DFT results

Formula & Space group & Functional & Seebeck coefficient with 10²⁰ electrons per cm³ at 600 K, with scattering in proportion to the density of states [μV/K] & Seebeck coefficient with 10²⁰ holes per cm³ at 600 K, with scattering in proportion to the density of states [μV/K] \\
\hline
NdZnAsO & P4/nmm & scattering in proportion to the density of states in r²SCAN with spin-orbit coupling & -43 & 142 \\